a (100)-oriented MnPt7Si2 surface (I4/mmm) (t_film = 7.9 Å) was studied in DFT-r2SCAN (remark: not the ground state), where its avg. NN distance r_NN equals 2.466 Å, its extent of the slab's atomic coordinates along the surface normal equals 5.976 Å and its minimum atomic pair distance r_min equals 2.346 Å. Within DFT-r2SCAN, the (010) surface of Mg2ScSn3 (Cmmm) (14.3 Å film) is found to have an avg. NN distance r_NN of 3.090 Å, an extent of the slab's atomic coordinates along the surface normal of 11.85 Å and a minimum atomic pair distance r_min of 3.089 Å.